First-principles data

## HgTlInSnI4 (Cm)
DFT (r2SCAN) results
avg. distance from Tl to its 8 NNs: 3.580 Å
avg. distance from In to its 8 NNs: 3.522 Å

## HgTl2SnBr4 (C2/m)
DFT-PBEsol results
avg. distance from Tl to its 8 NNs: 3.317 Å

## Tl2PbBr2I2 (C2/m)
hybrid DFT (HSE06) results
avg. distance from Tl to its 8 NNs: 3.686 Å

## Rb2TlCO3F (P21/m)
hybrid DFT (HSE06) results
avg. distance from Tl to its 8 NNs: 2.982 Å
avg. distance from Rb to its 8 NNs: 3.062 Å